Computed values

Fe₂CoAlC (P4/mmm), external pressure of 3 GPa by OFR2 -> D(E) averaged from about 0.2 eV below to about 0.2 eV above EF 0.741 states/eV per atom, degree of spin polarisation around EF -44.16 %, maximum site-projected spin moment 1.014 μB
V₂GaSi (P6₃/mmc) by r2SCAN+SOC -> D(E) averaged from about 0.2 eV below to about 0.2 eV above EF 0.848 states/eV per atom
NbCo2Si (Fm-3m) by PBEsol+SOC -> D(E) averaged from about 0.2 eV below to about 0.2 eV above EF 1.144 states/eV per atom, maximum site-projected spin moment 0.805 μB, largest single-atom μ_orb (magnitude) 0.041 μB
Sn2Te3 (R-3m), +3.6% biaxial strain in the (0001) plane by DFT (LDA) -> D(E) averaged from about 0.2 eV below to about 0.2 eV above EF 0.538 states/eV per atom, average in-plane stress (tensile positive) 1.077 GPa
MgPd₆In (P4/mmm) by DFT (r2SCAN) -> D(E) averaged from about 0.2 eV below to about 0.2 eV above EF 0.902 states/eV per atom, Voigt–Reuss–Hill shear modulus 36.72 GPa, Young's modulus E in the Hill approximation 101.9 GPa, single-crystal elastic constant C11 170.9 GPa, single-crystal elastic constant C12 140.7 GPa, single-crystal elastic constant C13 141.5 GPa
MoSn₂S₄Se₂ (C2/m) by OFR2 -> D(E) averaged from about 0.2 eV below to about 0.2 eV above EF 0.289 states/eV per atom, degree of spin polarisation around EF 44.83 %, maximum site-projected spin moment 1.437 μB
Pd₅Ag₂Se (I4mm) by MS-B86bl -> D(E) averaged from about 0.2 eV below to about 0.2 eV above EF 0.450 states/eV per atom
Y₂Ni₃SnGe₄ (P4̄m2) by r2SCAN+rVV10 -> D(E) averaged from about 0.2 eV below to about 0.2 eV above EF 0.297 states/eV per atom
WCoNi₂Ge₂ (P4mm), in the WPdNi₂Ge₂ lattice by DFT-PBEsol -> D(E) averaged from about 0.2 eV below to about 0.2 eV above EF 1.188 states/eV per atom, degree of spin polarisation around EF -36.99 %, maximum site-projected spin moment 1.115 μB
La₄ZnAg₂In (R3̄m) by DFT (r2SCAN) -> D(E) averaged from about 0.2 eV below to about 0.2 eV above EF 1.019 states/eV per atom
TiMo₃ (Fm3̄m) by DFT (r2SCAN) -> D(E) averaged from about 0.2 eV below to about 0.2 eV above EF 0.788 states/eV per atom, average Fermi velocity 5.738 10⁵ m/s
VNi₅As (P4/mmm) by DFT (r2SCAN) -> D(E) averaged from about 0.2 eV below to about 0.2 eV above EF 0.781 states/eV per atom, degree of spin polarisation around EF 47.44 %, maximum site-projected spin moment 1.053 μB
TiS (P6₃/mmc), external pressure of 3 GPa by DFT (LDA) (remark: doubtful: the average over energy may be far from the value at the Fermi level itself, and can even change the other way) -> D(E) averaged from about 0.2 eV below to about 0.2 eV above EF 0.545 states/eV per atom
TiTe2 (P63mc) by DFT (LDA) -> D(E) averaged from about 0.2 eV below to about 0.2 eV above EF 0.518 states/eV per atom
Ba₂FePbO₆ (Fm3̄m), external pressure of 6 GPa by LAK (remark: not the ground state) -> D(E) averaged from about 0.2 eV below to about 0.2 eV above EF 0.111 states/eV per atom, degree of spin polarisation around EF 99.02 %, maximum site-projected spin moment 3.502 μB
Ca6Zn2N (Fm-3m), on the lattice of Ca6Mg2N by BEEF-vdW (remark: doubtful) -> D(E) averaged from about 0.2 eV below to about 0.2 eV above EF 0.830 states/eV per atom
L12 NbRu₃, +2.4% [110] uniaxial strain by vdW-DF -> D(E) averaged from about 0.2 eV below to about 0.2 eV above EF 1.169 states/eV per atom, average Fermi velocity 4.605 10⁵ m/s
Ni7Si (Fm-3m) by DFT (r2SCAN) -> D(E) averaged from about 0.2 eV below to about 0.2 eV above EF 0.908 states/eV per atom, degree of spin polarisation around EF -59.28 %, maximum site-projected spin moment 0.787 μB
Au₅AgSb (P4/mmm), under biaxial strain of -4.5% in the (100) plane by vdW-DF -> D(E) averaged from about 0.2 eV below to about 0.2 eV above EF 0.358 states/eV per atom, E(ε) − E(0) 20.45 meV atom⁻¹, average in-plane stress (tensile positive) -4.020 GPa
B1 HfN by LDA (VWN) -> D(E) averaged from about 0.2 eV below to about 0.2 eV above EF 0.308 states/eV per atom, average Fermi velocity 10.81 10⁵ m/s
Fe₅Co₂Ni (I4/mmm), under biaxial strain of -2% in the (001) plane by DFT (r2SCAN) -> D(E) averaged from about 0.2 eV below to about 0.2 eV above EF 0.576 states/eV per atom, degree of spin polarisation around EF -56.36 %, maximum site-projected spin moment 2.967 μB, average in-plane stress (tensile positive) -5.499 GPa
CsBe₄Sb₃ (P4/mmm) by LDA (VWN) -> D(E) averaged from about 0.2 eV below to about 0.2 eV above EF 0.048 states/eV per atom
tetragonal CrB (I41/amd), at 10 GPa by PBEsol+SOC -> D(E) averaged from about 0.2 eV below to about 0.2 eV above EF 0.504 states/eV per atom
δ-Ni₂Al₃ by DFT (r2SCAN) -> D(E) averaged from about 0.2 eV below to about 0.2 eV above EF 0.234 states/eV per atom, Voigt–Reuss–Hill shear modulus 99.16 GPa, Young's modulus E in the Hill approximation 242.4 GPa, single-crystal elastic constant C11 268.7 GPa, single-crystal elastic constant C12 86.64 GPa, single-crystal elastic constant C13 72.20 GPa; vs experiment: Young's modulus 224 GPa